First-principles data

Formula; Symmetry; Case; Functional; Remark; Result
monoclinic SnHg₅S₆; P2/m; -; mBEEF; -; DOS near EF (about ±0.4 eV) 0.191 states/eV per atom
orthorhombic Zr₂TiCo₃Cu₆; Fmmm; -; r2SCAN+rVV10; -; DOS near EF (about ±0.4 eV) 0.377 states/eV per atom
AlIn2Sb3; Imm2; +2% uniaxial strain along [100], other dimensions held; DFT-PBEsol; -; "DOS near EF (about ±0.4 eV) 0.351 states/eV per atom; total energy per atom referenced to zero strain 4.500 meV/atom; uniaxial stress (+ tensile, − compressive) 2.747 GPa"
rhombohedral Ti₃Nb₂V₂N₇; R3m; -; AM05; -; DOS near EF (about ±0.4 eV) 0.579 states/eV per atom
HfTaTeSSe2; Pm; -; r2SCAN+rVV10+SOC; -; DOS near EF (about ±0.4 eV) 0.434 states/eV per atom
monoclinic Ti₄CoNi₃Si₄; Pm; [010] axis strained uniaxially by -3%; DFT-r2SCAN; -; "DOS near EF (about ±0.4 eV) 0.573 states/eV per atom; total energy per atom referenced to zero strain 7.287 meV/atom; uniaxial stress (+ tensile, − compressive) -5.754 GPa"
monoclinic HfTi₂PtSe₈; P2/m; applied [100]–[010] shear of +1.2%; DFT (LDA); -; DOS near EF (about ±0.4 eV) 0.367 states/eV per atom
trigonal ordered SnS₁.₂₅Se₀.₅Te₀.₂₅; P3m1; -; rev-vdW-DF2; -; DOS near EF (about ±0.4 eV) 0.189 states/eV per atom
monoclinic RuWMoO₈; Cm; (100)-plane biaxial strain: +1.5%, cell clamped out of plane; DFT (LDA); -; DOS near EF (about ±0.4 eV) 0.246 states/eV per atom
tetragonal BaMnNiAs₂; I-4m2; UUD spin structure; DFT (LDA); -; "DOS near EF (about ±0.4 eV) 0.710 states/eV per atom; largest local magnetic moment (spin contribution) 0.000 μ_B; E − E(FM start) 0.000 meV per Mn atom"
trigonal Nb₇W₆O₃₀; P3; -; vdW-DF3-opt1; -; DOS near EF (about ±0.4 eV) 0.412 states/eV per atom
trigonal Ca₃Mn₂FeO₉; P3m1; -; DFT-r2SCAN; -; "DOS near EF (about ±0.4 eV) 0.172 states/eV per atom; spin polarization near the Fermi level 67.64 %; largest local magnetic moment (spin contribution) 3.206 μ_B"
tetragonal ordered Mg₂Sc₃Hf₀.₅Zr₀.₅; I4/mmm; under biaxial strain of +1% in the (001) plane; HLE17; -; DOS near EF (about ±0.4 eV) 1.268 states/eV per atom
Zr2Pt2Se5Te3; P3m1; -2.4% biaxial strain in the (0001) plane; r2SCAN+D3(BJ); -; "DOS near EF (about ±0.4 eV) 0.257 states/eV per atom; total energy per atom referenced to zero strain 13.36 meV/atom; average in-plane stress (σxx + σyy)/2 (tensile > 0) -3.632 GPa"
YZrTiNi9; R3m; -2% biaxial strain in the (0001) plane; DFT-HSE06; -; "DOS near EF (about ±0.4 eV) 0.610 states/eV per atom; total energy per atom referenced to zero strain 10.97 meV/atom; average in-plane stress (σxx + σyy)/2 (tensile > 0) -7.146 GPa"
rhombohedral RhFeNi₂O₆; R3; R3 ordered phase, 50% dissimilar pairs; vdW-DF2; -; "DOS near EF (about ±0.4 eV) 0.634 states/eV per atom; spin polarization near the Fermi level 12.08 %; largest local magnetic moment (spin contribution) 1.111 μ_B"
orthorhombic LiNi₂; Pnma; using the MgNi₂ cell parameters; DFT-r2SCAN; -; "DOS near EF (about ±0.4 eV) 0.951 states/eV per atom; spin polarization near the Fermi level -70.74 %; Hill-averaged shear modulus GH 23.33 GPa; Young's modulus (Voigt–Reuss–Hill average) 61.04 GPa; largest local magnetic moment (spin contribution) 0.656 μ_B; isotropic Poisson ratio (VRH) 0.308"
orthorhombic Pt₅Ga₃; Pbam; -; BEEF-vdW; -; DOS near EF (about ±0.4 eV) 0.321 states/eV per atom
Nb5CrN6; C2/m; -; DFT-r2SCAN; not the ground state; "DOS near EF (about ±0.4 eV) 0.434 states/eV per atom; spin polarization near the Fermi level 11.85 %; largest local magnetic moment (spin contribution) 2.714 μ_B"
trigonal VMo₂TaSe₈; P3m1; using the VMo₂TaS₈ cell parameters; rev-vdW-DF2; -; "DOS near EF (about ±0.4 eV) 0.394 states/eV per atom; spin polarization near the Fermi level -4.55 %; largest local magnetic moment (spin contribution) 0.605 μ_B"
monoclinic CrPd₂; P2₁/m; under biaxial strain of +2.4% in the (001) plane; DFT-r2SCAN; -; "DOS near EF (about ±0.4 eV) 0.970 states/eV per atom; largest local magnetic moment (spin contribution) 3.434 μ_B"
monoclinic Cr₃W₆Ta₂; C2/m; -; OFR2; -; DOS near EF (about ±0.4 eV) 0.593 states/eV per atom
orthorhombic ZrIrSi; Pnma; -; DFT-r2SCAN; -; "DOS near EF (about ±0.4 eV) 0.501 states/eV per atom; Hill-averaged shear modulus GH 120.0 GPa; Young's modulus (Voigt–Reuss–Hill average) 303.7 GPa; isotropic Poisson ratio (VRH) 0.265; polycrystalline longitudinal elastic wave velocity vl 5.907 km/s; S-wave velocity of the polycrystalline material 3.341 km/s"
CaNiOS; Cmc21; -; DFT (LDA); -; DOS near EF (about ±0.4 eV) 0.871 states/eV per atom